DFT results

compound; symmetry; system; functional; remark; result; experiment
SrAg5Al7; Cm, No. 8; point defect H_i⁰, 26-atom cell; DFT-r2SCAN; -; density of states within about 0.4 eV of the Fermi level 0.234 states/eV per atom; -
Ta2CN; P-6m2, No. 187; -; DFT-r2SCAN; -; volume 11.1 Å³/atom; -
Ag2HgBr4; I-42m; -; DFT-HSE06; -; "calculated widest gap near the Fermi level 2.372 eV; calculated gap between filled and empty levels 2.372 eV"; -
SnSSe; C2; neutral Sn vacancy, 36-atom cell, from the pure elements; PET-OMAD-S+D3(BJ) (machine-learned potential); -; defect formation energy 2.39 eV; -
CrPdAs; Pnma, No. 62; (010) surface plane, 5.7 Å film; r²SCAN+rVV10; -; calculated band gap 0.00 eV; -
SnFBr; P21/m, No. 11; sheet, 1 layer; r²SCAN+rVV10; doubtful: the cells may differ in a second way, such as a distortion that only some of them made, so their differences needn't come from the stated change; ionization energy 6.14 eV; -
HfWSi; Pnma; (100) surface, 6.9 Å film; DFT-r2SCAN; -; work function 3.34 eV; -
rhombohedral aluminum carbide; -; -; mTASK; -; "calculated widest gap near the Fermi level 2.081 eV; calculated gap between filled and empty levels 2.081 eV"; band gap = 2.0 eV (approximate value)
Fe7Co; P-6m2, No. 187; (11-20) surface plane, 6.1 Å film; DFT-HSE06; -; "density of states within about 0.2 eV of the Fermi level 0.255 states/eV per atom; spin polarisation near the Fermi level -26.44 %; largest spin moment on one atom 3.170 μB"; -
magnesium metagermanate ilmenite; -; (10-11) surface plane, 8.2 Å film; SCAN; -; ionization energy 6.19 eV; -
Ti2VSe6; C2/m; -; HSE06+D3(BJ); -; energy of formation -1.13 eV/atom; -
GeSbTe3; P21/m, No. 11; sheet, 1 layer; r²SCAN+rVV10; -; "mean distance to the nearest neighbour 2.863 Å; height between the outermost atoms 7.327 Å; lattice constant a 4.071 Å; lattice constant b 7.075 Å"; -